Formula & Case & Functional & Remark & Activation energy Q for diffusion, formation plus migration, at exact stoichiometry and 300 °C [eV] \\
\hline
the Si vacancy on Si-terminated C11b MoSi2(001) & ideal cut, lowest-energy termination & RPBE & the same calculation in r2SCAN missed its lab check on pure metals' adatoms; this ideal face wouldn't be stable in equilibrium; may not be converged with the cell's size & 1.39 \\